Crystal & Symmetry & System & lab value & Theory & Remark & net spin moment [Bohr magnetons per atom] \\
\hline
Cl3 K1 Mn1 & Pm$\bar{3}$m & -3% (111) biaxial strain & - & DFT-PBEsol & - & 0.0 \\
Rh1 Sn5 U1 & P4/mmm & - & - & DFT (r2SCAN) & - & 0.4 \\
C1 Cr1 Ti1 Zr1 & P$\bar{6}$m2 & - & - & MS0 & doubtful & 0.3 \\
Fe4 Hf3 V1 & P4/mmm & - & - & N12 & - & 0.1 \\
Ca2 Cu1 O8 Pb1 Si2 & P$\bar{3}$m1 & at the lattice parameters of BaCa$_2$CuSi$_2$O$_8$ & - & MVS & - & 0.1 \\
Co1 Ni5 O8 & F$\bar{4}$3m & +2% (111) biaxial strain & - & DFT-PBEsol & doubtful & 0.1 \\
Bi1 Cl1 Nd1 O4 Sb1 & I4/mmm & - & - & hybrid DFT (HSE06) & - & 0.4 \\
V8O15 & P-1 & +1.5% uniaxial strain along [010] & - & hybrid DFT (HSE06) & - & 0.4 \\
Mo1 Re1 Se4 & P$\bar{6}$m2 & - & - & DFT (LDA) & - & 0.0 \\
Co2 Pt5 Sn1 & I4/mmm & at the lattice parameters of Ni$_5$Co$_2$Sn & - & MS-B86bl & - & 0.5 \\
F6 Mn1 Zr1 & R$\bar{3}$ & - & - & PBEsol+SOC & - & 0.6 \\
Bi2 Mn2 Ra1 & I4/mmm & - & - & hybrid DFT (HSE06) & not the ground state & 1.9 \\
Er1 Ni1 Sb1 & F$\bar{4}$3m & at the lattice parameters of ErNiBi & - & N12 & - & 0.9 \\
Fe1 Hf2 Ni9 & P4/mmm & - & - & DFT-PBEsol & - & 0.4 \\
Co1 Pt1 Ru5 W5 & Imm2 & at the lattice parameters of Nb$_5$CoRu$_5$Pt & - & DFT (LDA) & - & 0.1 \\
La2 Mn3 Si4 Zn1 & P$\bar{4}$m2 & - & - & DFT-PBEsol & - & 0.7 \\
Al2 Co3 & R$\bar{3}$m & - & - & DFT (r2SCAN) & - & 0.7 \\
Cr2 Sb1 Te6 & P$\bar{3}$1m & - & - & HSEsol & - & 0.5 \\
Ir1 Mn1 Mo1 Ta1 & P$\bar{4}$3m & - & - & DFT-PBEsol & - & 0.7 \\
Co3 Hf2 Ni4 & C2/m & - & - & DFT-PBEsol & - & 0.3 \\
In3 Ni12 Sn1 & P4/mmm & - & - & r2SCAN+rVV10 & - & 0.2 \\
Bi1 Sb1 U1 & P4/nmm & +2.4% (001) biaxial strain & - & DFT (LDA) & - & 0.0 \\
Co & Fm-3m & - & saturation moment per atom = 1.75 μB (fcc) & vdW-DF-cx & - & 1.6 \\
CsMnBr3 & Pm-3m & - & - & DFT (r2SCAN) & - & 0.0 \\